1. amorphous In-Ga-Zn oxide (In:Ga:Zn = 3:2:1), O atom (bonded to 3 In; 3.71 Å from the defect) at an O vacancy holding one H (charge -1; as H on metal; the missing O was bonded to 1 In, 1 Ga and 2 Zn; nearest metals Ga at 1.8 Å, Zn at 1.8 Å, In at 2.4 Å, Zn at 2.4 Å and Ga at 2.6 Å): r²SCAN (remark: such values missed their lab check; a learned potential made the glass; it may ionize in a larger cell; metals trap two of the electrons, and in HSE06 such forms are almost never as stable as charge +1) quadrupole coupling C_Q of ¹⁷O 5.41 MHz, field-gradient asymmetry η 0.46
2. amorphous Ga-Zn-O with Ga:Zn = 5:1, O atom (bonded to 3 Ga at 1.87 to 1.90 Å), pristine structure from quench run 4: r²SCAN (remark: such values missed their lab check; a learned potential made the glass) quadrupole coupling C_Q of ¹⁷O 6.24 MHz, field-gradient asymmetry η 0.51
3. amorphous Ga-Zn oxide (Ga:Zn = 1:2), O atom (bonded to 2 Ga and 2 Zn; 2.74 Å from the defect) at an O vacancy holding two H (charge +2; as one H on metal and a hydroxyl; the missing O was bonded to 2 Ga and 1 Zn; nearest metals Ga at 1.9 Å, Ga at 1.9 Å, Ga at 2.9 Å, Zn at 3.0 Å and Zn at 3.3 Å): r²SCAN (remark: such values missed their lab check; a learned potential made the glass) quadrupole coupling C_Q of ¹⁷O 2.14 MHz, field-gradient asymmetry η 0.76
4. non-crystalline In–Ga–Zn oxide with [In]:[Ga]:[Zn] = 5:1:6, O atom (bonded to 2 In and 2 Zn; to 2 In and 3 Zn without the defect; 2.90 Å from the defect) at an O vacancy (charge 0; the missing O was bonded to 1 In and 2 Zn; nearest metals In at 1.3 Å, Zn at 1.7 Å, Zn at 2.7 Å, Zn at 2.8 Å and Zn at 3.2 Å): r²SCAN (remark: such values missed their lab check; a learned potential made the glass; includes a lasting rearrangement of the glass) quadrupole coupling C_Q of ¹⁷O 2.64 MHz, field-gradient asymmetry η 0.39
5. non-crystalline In–Ga–Zn oxide with [In]:[Ga]:[Zn] = 2:1:2, O atom (bonded to 1 In and 2 Ga; 3.67 Å from the defect) at interstitial H (charge -1; as a hydroxyl; nearest metals In at 2.6 Å, In at 2.7 Å, Ga at 2.7 Å, In at 2.8 Å and In at 3.0 Å): r²SCAN (remark: such values missed their lab check; a learned potential made the glass; it may ionize in a larger cell; metals trap two of the electrons, and in HSE06 such forms are almost never as stable as charge +1; includes a lasting rearrangement of the glass) quadrupole coupling C_Q of ¹⁷O 5.25 MHz, field-gradient asymmetry η 0.64
6. non-crystalline In–Ga–Zn oxide with [In]:[Ga]:[Zn] = 2:3:1, O atom (bonded to 1 In and 2 Ga; to 2 In and 1 Ga without the defect; 3.81 Å from the defect) at an O vacancy (charge +2; the missing O was bonded to 1 In, 2 Ga and 1 Zn; nearest metals Zn at 2.2 Å, Ga at 2.3 Å, Ga at 2.3 Å, In at 2.5 Å and Ga at 3.3 Å): LAK on r²SCAN geometries (remark: such values missed their lab check; a learned potential made the glass; includes a lasting rearrangement of the glass) quadrupole coupling C_Q of ¹⁷O -2.69 MHz
7. amorphous In-Ga-O with In:Ga = 2:1, O atom (bonded to 2 In and 2 Ga; 3.57 Å from the defect) at an O vacancy (charge +2; the missing O was bonded to 2 In and 1 Ga; nearest metals Ga at 2.0 Å, In at 2.2 Å, In at 2.6 Å, In at 3.0 Å and Ga at 3.4 Å): r²SCAN (remark: such values missed their lab check; a learned potential made the glass) quadrupole coupling C_Q of ¹⁷O 2.95 MHz, field-gradient asymmetry η 0.03
8. amorphous In-Zn oxide (In:Zn = 5:1), O atom (bonded to 4 In at 2.11 to 2.46 Å), defect-free, quenched sample 3: r²SCAN (remark: such values missed their lab check; a learned potential made the glass) quadrupole coupling C_Q of ¹⁷O 3.43 MHz, field-gradient asymmetry η 0.23
9. amorphous Ga-Zn oxide (Ga:Zn = 2:1), O atom (bonded to 2 Ga and 2 Zn; 3.81 Å from the defect) at an O vacancy with one H 2.6 Å away (charge -1; as H on metal; the missing O was bonded to 3 Ga; the metals nearest to the vacant site are Ga at 1.4 Å, Ga at 1.6 Å, Ga at 2.2 Å, Ga at 3.4 Å and Zn at 3.4 Å): LAK on r²SCAN geometries (remark: such values missed their lab check; a learned potential made the glass; metals trap two of the electrons) quadrupole coupling C_Q of ¹⁷O 3.46 MHz
10. amorphous In-Zn-O with In:Zn = 1:3, O atom (bonded to 3 In and 1 Zn; 3.53 Å from the defect) at an O vacancy holding two H (charge +2; as one H on metal and a hydroxyl; the missing O was bonded to 3 In and 1 Zn; nearest metals Zn at 1.7 Å, In at 2.0 Å, In at 2.6 Å, In at 3.0 Å and In at 3.6 Å): HSE06 on r²SCAN geometries (remark: such values missed their lab check; a learned potential made the glass) quadrupole coupling C_Q of ¹⁷O -1.77 MHz
11. amorphous In-Ga-Zn oxide (In:Ga:Zn = 1:3:6), O atom (bonded to 1 Ga and 2 Zn; 2.96 Å from the defect) at an O vacancy (charge 0; the missing O was bonded to 1 Ga and 3 Zn; nearest metals Zn at 1.7 Å, Zn at 1.7 Å, Zn at 1.9 Å, Ga at 2.1 Å and Ga at 3.3 Å): HSE06 on r²SCAN geometries (remark: such values missed their lab check; a learned potential made the glass) quadrupole coupling C_Q of ¹⁷O 5.42 MHz
12. amorphous In-Ga oxide (In:Ga = 1:1), O atom (bonded to 2 In and 1 Ga; 3.84 Å from the defect) at interstitial H (charge -1; as H on metal; nearest metals Ga at 1.5 Å, Ga at 2.6 Å, Ga at 2.9 Å, In at 2.9 Å and Ga at 3.0 Å): HSE06 on r²SCAN geometries (remark: such values missed their lab check; a learned potential made the glass; usually not the lowest form at this charge; includes a lasting rearrangement of the glass) quadrupole coupling C_Q of ¹⁷O 5.45 MHz
13. amorphous In-Ga-O with In:Ga = 1:2, O atom (bonded to 2 In and 1 Ga; 3.76 Å from the defect) (the lower in coupling of 2 such) at interstitial H (charge +1; as a hydroxyl; nearest metals Ga at 2.2 Å, Ga at 2.4 Å, Ga at 2.5 Å, In at 2.9 Å and Ga at 3.3 Å): HSE06 on r²SCAN geometries (remark: such values missed their lab check; a learned potential made the glass) quadrupole coupling C_Q of ¹⁷O 5.09 MHz
14. amorphous In-Ga-Zn oxide (In:Ga:Zn = 3:1:2), O atom (bonded to 2 In and 1 Ga; to 3 In and 1 Ga without the defect; 1.62 Å from the defect) at interstitial H (charge +1; as a hydroxyl; nearest metals In at 2.5 Å, Ga at 2.5 Å, In at 2.6 Å, In at 2.7 Å and Zn at 2.8 Å): LAK on r²SCAN geometries (remark: such values missed their lab check; a learned potential made the glass) quadrupole coupling C_Q of ¹⁷O 2.49 MHz
15. non-crystalline In–Ga–Zn oxide with [In]:[Ga]:[Zn] = 1:1:4, O atom (bonded to 1 In and 3 Zn at 1.97 to 2.14 Å), pristine structure from quench run 6: r²SCAN (remark: such values missed their lab check; a learned potential made the glass) quadrupole coupling C_Q of ¹⁷O -2.10 MHz, field-gradient asymmetry η 0.43
16. reduced-density amorphous InGaZnO₄ (ρ = 5.24 g cm⁻³), O atom (bonded to 1 In and 2 Ga; 2.74 Å from the defect) at an O vacancy with one H 2.4 Å away (charge -1; as H on metal; the missing O was bonded to 1 Ga and 2 Zn; the metals nearest to the vacant site are Zn at 1.5 Å, Ga at 1.6 Å, Zn at 1.6 Å, Zn at 3.5 Å and Ga at 3.6 Å): r²SCAN (remark: such values missed their lab check; a learned potential made the glass; metals trap two of the electrons, and in HSE06 such forms are almost never as stable as charge +1) quadrupole coupling C_Q of ¹⁷O 5.65 MHz, field-gradient asymmetry η 0.73
17. amorphous In₂O₃, O atom (bonded to 4 In; 3.52 Å from the defect) at an O vacancy holding one H (charge -1; as H on metal; the missing O was bonded to 3 In; nearest metals In at 1.7 Å, In at 1.9 Å, In at 2.2 Å, In at 3.3 Å and In at 3.7 Å): HSE06 on r²SCAN geometries (remark: such values missed their lab check; a learned potential made the glass; the structure isn't a minimum in HSE06; it may ionize in a larger cell; metals trap two of the electrons, and in HSE06 such forms are almost never as stable as charge +1; the sign means little, as η is near 1) quadrupole coupling C_Q of ¹⁷O 2.85 MHz
18. amorphous In-Zn-O with In:Zn = 1:1, O atom (bonded to 3 In at 2.09 to 2.17 Å), pristine structure from quench run 5: r²SCAN (remark: such values missed their lab check; a learned potential made the glass) quadrupole coupling C_Q of ¹⁷O -3.68 MHz, field-gradient asymmetry η 0.68
19. amorphous In-Zn-O with In:Zn = 1:2, O atom (neighbours Zn at 1.89 Å (which has 3 O), Zn at 2.07 Å (4 O), In at 2.29 Å (6 O), In at 2.32 Å (5 O); 2.3 Å from the defect) at an O vacancy (charge 0; the missing O was bonded to 5 Zn; nearest metals Zn at 1.7 Å, Zn at 1.8 Å, Zn at 2.0 Å, Zn at 2.1 Å and Zn at 2.5 Å): LAK on r²SCAN geometries (remark: such values missed their lab check; a learned potential made the glass; it may ionize in a larger cell) quadrupole coupling C_Q of ¹⁷O 2.19 MHz, field-gradient asymmetry η 0.23
20. non-crystalline In–Ga–Zn oxide with [In]:[Ga]:[Zn] = 1:4:1, O atom (bonded to 2 Ga; 3.53 Å from the defect) at interstitial H (charge -1; as a hydroxyl; nearest metals Ga at 2.4 Å, In at 2.7 Å, Ga at 3.0 Å, Ga at 3.3 Å and Ga at 3.4 Å): LAK on r²SCAN geometries (remark: such values missed their lab check; a learned potential made the glass; metals trap two of the electrons, and in HSE06 such forms are almost never as stable as charge +1; includes a lasting rearrangement of the glass) quadrupole coupling C_Q of ¹⁷O -4.95 MHz
21. non-crystalline In–Ga–Zn oxide with [In]:[Ga]:[Zn] = 1:1:2, O atom (bonded to 1 In and 2 Ga; 3.55 Å from the defect) at interstitial H (charge -1; as a hydroxyl; nearest metals Zn at 2.4 Å, Zn at 2.5 Å, Zn at 2.5 Å, Ga at 2.5 Å and Zn at 2.9 Å): LAK on r²SCAN geometries (remark: such values missed their lab check; a learned potential made the glass; it may ionize in a larger cell; metals trap two of the electrons, and in HSE06 such forms are almost never as stable as charge +1) quadrupole coupling C_Q of ¹⁷O 4.84 MHz
22. non-crystalline In–Ga–Zn oxide with [In]:[Ga]:[Zn] = 5:1:3, O atom (bonded to 4 In; 3.72 Å from the defect) at interstitial H (charge -1; as H on metal; nearest metals In at 1.8 Å, In at 2.0 Å, Zn at 2.5 Å, Zn at 2.7 Å and In at 2.9 Å): r²SCAN (remark: such values missed their lab check; a learned potential made the glass; usually not the lowest form at this charge) quadrupole coupling C_Q of ¹⁷O -2.67 MHz, field-gradient asymmetry η 0.73
23. amorphous Ga₂O₃, O atom (bonded to 4 Ga; to 3 Ga without the defect; 3.26 Å from the defect) at interstitial H (charge -1; as a hydroxyl; nearest metals Ga at 2.5 Å, Ga at 2.5 Å, Ga at 2.8 Å, Ga at 2.9 Å and Ga at 3.1 Å): r²SCAN (remark: such values missed their lab check; a learned potential made the glass; metals trap two of the electrons) quadrupole coupling C_Q of ¹⁷O 3.97 MHz, field-gradient asymmetry η 0.70
24. amorphous In-Ga-Zn oxide (In:Ga:Zn = 10:1:1), O atom (bonded to 4 In; 2.57 Å from the defect) at an O vacancy holding one H (charge -1; as H on metal; the missing O was bonded to 3 In and 1 Ga; nearest metals In at 1.8 Å, Ga at 1.9 Å, In at 2.4 Å, In at 2.8 Å and In at 3.4 Å): HSE06 on r²SCAN geometries (remark: such values missed their lab check; a learned potential made the glass; it may ionize in a larger cell; metals trap two of the electrons, and in HSE06 such forms are almost never as stable as charge +1) quadrupole coupling C_Q of ¹⁷O -3.63 MHz